{"compound": "monoclinic Ni3V(PO4)4", "space_group": "Pm", "method": "r2SCAN+U", "g(EF) [per eV per atom]": 0.068}
{"compound": "Ca2PdAl6", "space_group": "P-3m1", "method": "r2SCAN meta-GGA", "g(EF) [per eV per atom]": 0.39}
{"compound": "hexagonal HfZrAu2Ga2", "space_group": "P-6m2", "method": "r2SCAN meta-GGA", "g(EF) [per eV per atom]": 0.29}
{"compound": "tetragonal La2NiRh4Ge3", "space_group": "P-4m2", "method": "r2SCAN meta-GGA", "g(EF) [per eV per atom]": 0.56}